DFT results

Compound  System  Method  Remark  C_Q (e²qQ/h) of ¹⁷O [MHz]  Quadrupole asymmetry parameter η
underdense amorphous InGaZnO$_4$ of density 5.53 g/cm³  O atom (bonded to 1 In and 3 Zn; 2.90 Å from the defect) at interstitial H (charge -1; as H on metal; nearest metals In at 2.0 Å, In at 2.0 Å, Zn at 2.4 Å, Zn at 2.9 Å and In at 3.1 Å)  r²SCAN  such values missed their lab check; a learned potential made the glass; usually not the lowest form at this charge  2.68  0.75
amorphous 4:1:1 indium-gallium-zinc oxide  O atom (bonded to 2 In and 1 Ga; 3.26 Å from the defect) at interstitial H (charge -1; as a hydroxyl; nearest metals In at 2.4 Å, Zn at 2.6 Å, In at 2.8 Å, In at 2.8 Å and In at 3.1 Å)  r²SCAN  such values missed their lab check; a learned potential made the glass; metals trap two of the electrons, and in HSE06 such forms are almost never as stable as charge +1; includes a lasting rearrangement of the glass; the sign means little, as η is near 1  4.87  0.90